Simulation summary

formula & system & functional & remark & result \\
\hline
Pca2₁ HfO$_2$ with 6.25% Gd on cation sites, compensated by vacancies on 1.56% of O sites & (111)-oriented film at -3% epitaxial strain, biaxial, one Hf$_{30}$Gd$_2$O$_{63}$ special quasirandom structure, uniform switching through the t-phase & HSE06 on r²SCAN+rVV10 geometries & not checked against measurements & switching barrier E$_b$ 34.6 meV per formula unit \\
Pca2₁ Hf$_{0.25}$Zr$_{0.75}$O$_2$ with 3.12% Ba on cation sites, compensated by vacancies on 1.56% of O sites & 0 GPa, one Zr$_{24}$Hf$_7$BaO$_{63}$ quasirandom supercell, spatially uniform +P to −P switching, cross-plane oxygen motion through Pbcm & r²SCAN+rVV10 & not checked against measurements & switching barrier E$_b$ 132.5 meV per formula unit; energy difference between the reversed and initial states at fixed dopant positions 0.4 meV per formula unit; P$_s$ along c (ΔP/2) 63.6 μC cm⁻² \\
wurtzite Zn$_{0.67}$Mg$_{0.33}$O:Ga with 4.17% cation-site substitution and 2.08% of cation sites vacant for charge compensation & stress-free, one Zn$_{29}$Mg$_{16}$Ga$_2$O$_{48}$ SQS, homogeneous ferroelectric reversal along the path through the layered-hexagonal nonpolar reference & r2SCAN & not checked against measurements & switching barrier E$_b$ 46.4 meV per formula unit; energy difference between the reversed and initial states at fixed dopant positions -1.6 meV per formula unit \\
polar orthorhombic (Pca21) HfO2 with Se on 1.56% of the anion sites & stress-free, Hf32O63Se cell, lowest unconstrained path found for polarization reversal in 32 formula units & LDA & not checked against measurements & switching barrier E$_b$ 43.8 meV per formula unit \\
polar orthorhombic (Pca21) HfO2 with La on 12.5% of the cation sites and compensating vacancies on 3.12% of the O sites, with the dopants clustered on neighbouring sites & stress-free, Hf28La4O62 cell, lowest unconstrained path found for polarization reversal in 32 formula units & LDA & not checked against measurements; the polar phase is strongly distorted & switching barrier E$_b$ 1.7 meV per formula unit \\
polar orthorhombic (Pca21) HfO2 with Sc on 6.25% of the cation sites and compensating vacancies on 1.56% of the O sites & (111) film at 0% biaxial strain, one quasi-random Hf30Sc2O63 cell, uniform polarization reversal with oxygen crossing the cation planes, through Pbcm & r²SCAN+rVV10 & not checked against measurements & switching barrier E$_b$ 168.4 meV per formula unit; energy difference between the reversed and initial states at fixed dopant positions 1.8 meV per formula unit; P$_s$ along c (ΔP/2) 67.5 μC cm⁻²; P$_s$ along the film normal 39.3 μC cm⁻² \\
polar orthorhombic (Pca21) HfO2 with Mg on 3.12% of the cation sites and Mo on 3.12% of the cation sites & stress-free, one quasi-random Hf30MgMoO64 cell, uniform polarization reversal with the polar and spacer layers swapping roles & r²SCAN+rVV10 & not checked against measurements; another path to the same state is lower & switching barrier E$_b$ 71.5 meV per formula unit \\
polar Pca2₁ HfO$_2$ with anion-site C at 1.56% and charge-compensating O vacancies at 1.56% of the O sites & crossing pathway (O through the cation planes, via Pbcm), uniform ferroelectric switching in a Hf$_{32}$CO$_{62}$ supercell at zero stress & LDA & not checked against measurements & switching barrier E$_b$ 186.4 meV per formula unit; energy difference between the reversed and initial states at fixed dopant positions 0.2 meV per formula unit; P$_s$ along c (ΔP/2) 73.7 μC cm⁻² \\
Pca2₁ HfO$_2$ with 12.5% Al on cation sites, compensated by vacancies on 3.12% of O sites & (111) thin film, in-plane biaxial strain 0%, one Hf$_{28}$Al$_4$O$_{62}$ quasirandom supercell, homogeneous ferroelectric switching along the polar/spacer layer-exchange path & LDA & not checked against measurements; a more distorted form of the stress-free polar phase is lower; another path to the same state is lower & switching barrier E$_b$ 15.2 meV per formula unit \\
Pca2₁ ZrO$_2$ with 6.25% Er on cation sites, compensated by vacancies on 1.56% of O sites & (111) thin film, in-plane biaxial strain 0%, one Zr$_{30}$Er$_2$O$_{63}$ quasirandom supercell, homogeneous ferroelectric switching along the polar/spacer layer-exchange path & r2SCAN & not checked against measurements & switching barrier E$_b$ 32.4 meV per formula unit; energy difference between the reversed and initial states at fixed dopant positions 14.4 meV per formula unit; P$_s$ along c (ΔP/2) 46.0 μC cm⁻² \\
Pca2₁ ZrO$_2$ with 6.25% Ba on cation sites, compensated by vacancies on 3.12% of O sites & 0% biaxially strained (001) film, disorder represented by a single Zr$_{30}$Ba$_2$O$_{62}$ SQS, concerted polarization flip via Pbcm as the oxygens pass between cations from one side of their plane to the other & r²SCAN+rVV10 & not checked against measurements & switching barrier E$_b$ 115.5 meV per formula unit; energy difference between the reversed and initial states at fixed dopant positions 0.1 meV per formula unit; P$_s$ along c (ΔP/2) 59.7 μC cm⁻² \\
Pca2₁ HfO$_2$ with 12.5% Sc on cation sites, compensated by vacancies on 3.12% of O sites & (111) film biaxially strained by -2%, one Hf$_{28}$Sc$_4$O$_{62}$ SQS, P reversal in 32 f.u., lowest path found, path unconstrained & HSE06 on r²SCAN+rVV10 geometries & not checked against measurements & switching barrier E$_b$ 31.9 meV per formula unit \\
Mg-doped wurtzite BeO with Mg on 8.33% of cation sites & stress-free, one Be$_{44}$Mg$_4$O$_{48}$ SQS, homogeneous ferroelectric reversal along the path through the layered-hexagonal nonpolar reference & r2SCAN & not checked against measurements & switching barrier E$_b$ 252.4 meV per formula unit; energy difference between the reversed and initial states at fixed dopant positions 0.3 meV per formula unit \\
hexagonal wurtzite Al$_{0.75}$Sc$_{0.25}$N with a cation-site Ca fraction of 2.08% and an anion-site O fraction of 2.08% & stress-free, one Al$_{35}$Sc$_{12}$CaN$_{47}$O SQS, homogeneous ferroelectric reversal along the path through the layered-hexagonal nonpolar reference & r²SCAN+rVV10 & not checked against measurements & switching barrier E$_b$ 127.5 meV per formula unit; energy difference between the reversed and initial states at fixed dopant positions 12.5 meV per formula unit; P$_s$ along c (ΔP/2) 115.2 μC cm⁻² \\
Mg/Ti co-substituted wurtzite AlN with cation-site fractions of 8.33% Mg and 8.33% Ti & (0001) film biaxially strained by +1%, one Al$_{40}$Mg$_4$Ti$_4$N$_{48}$ SQS, P reversal in 48 f.u., lowest path found, path unconstrained & r2SCAN & not checked against measurements & switching barrier E$_b$ 73.5 meV per formula unit \\
wurtzite Al$_{0.75}$Sc$_{0.25}$N:Si with 6.25% cation-site substitution and 2.08% of cation sites vacant for charge compensation & -2% biaxially strained (0001) film, disorder represented by a single Al$_{32}$Sc$_{12}$Si$_3$N$_{48}$ SQS, concerted polarization flip through the flat-layered hexagonal structure & r²SCAN+rVV10 & not checked against measurements & switching barrier E$_b$ 419.2 meV per formula unit; energy difference between the reversed and initial states at fixed dopant positions -1.8 meV per formula unit; P$_s$ along c (ΔP/2) 127.4 μC cm⁻² \\